TASK gives near-interface C_O in a-SiO2/a-InGaZnO4 (model 2) (z = 6.6 Å into amorphous InGaZnO4, with z = 0 at interface 1) (remark: one site in one model; shallow levels aren't counted; includes a wider rearrangement of the stack) a stable charge with the Fermi level at the VBM of amorphous InGaZnO4 of 6 e.
HSE06 gives an O vacancy with added NH near the a-Al2O3/a-InGaZnO4 interface (z = 0.2 Å into amorphous InGaZnO4, with z = 0 at interface 1) (remark: one site in one model; shallow levels aren't counted; the passivant doesn't stay bonded at the defect; the defect moves or rebonds away from this site; includes a wider rearrangement of the stack; a more oxidized form may be more stable) a stable charge with the Fermi level at the VBM of amorphous InGaZnO4 of 6 e.